[LAK ΔSCF on r2SCAN geometries] Ti₃AlC(001)/a-HfO₂/Ti₃AlC(001) MIM structure, O atom (bonded to 4 Hf at 2.09 to 2.49 Å; 3.9 Å from the defect's centre; 4.2 Å into the amorphous HfO2 from the electrode's outer plane) at interstitial O (1.2 Å outside the electrode's outer plane) in a stack (remark: atoms' shifts narrowly missed their lab check; one small model of the interface; includes a wider rearrangement of the stack; the stack's own moments are left out; the oxide's binding energies are probably too high): Fermi-level-referenced O 1s binding energy (calibrated with one measured line) = 531.55 eV